DFT results

Si-O bond-breaking step in wet etching of SiO2 (modeled by the Si(OH)3-OSi(OH)F2 cluster) by liquid water, microsolvated by 3 additional waters, in pure water, associative channel; r²SCAN-D4/SMD//B3LYP-D4 (remark: this method missed its lab check); Gibbs energy barrier at 25 °C (largest rise from the reactants or any minimum reached first) 64.7 kJ/mol; log10 of the Eyring rate per bond in s⁻¹ (25 °C, in pure water) 1.5
the sublimation 1/2 Ga2(NMe2)4(Me)2(s) → GaC5H15N2(g), molecular crystal, space group P21/c, 4 formula units per primitive cell, an ordered model of a disordered crystal; rev-vdW-DF2 (remark: this method missed its lab check on differences between like compounds); change in zero-point energy on sublimation -5.2 kJ/mol